Simulation summary

Formula	System	Functional	Remark	net growth per cycle (GPC) of W at 100 °C [atoms/nm²]	net growth per cycle (GPC) of W at 200 °C [atoms/nm²]	net growth per cycle (GPC) of W at 300 °C [atoms/nm²]	net growth per cycle (GPC) of W at 400 °C [atoms/nm²]
WF6 + CH3CH2I + H2 thermal ALD of W on an W(110) substrate, reactants dosed in the order listed	doses: 10 Pa for 2 s then 100 Pa for 10 s then 100 Pa for 10 s, with 5 s purges	a mean-field microkinetic model on RPBE//rev-vdW-DF2 (worse than guessing on published processes)	this model missed its lab check; no growth of W, with solid WC favoured; that may be false, as this functional puts deposition too far uphill	0.00	0.00	0.00	0.00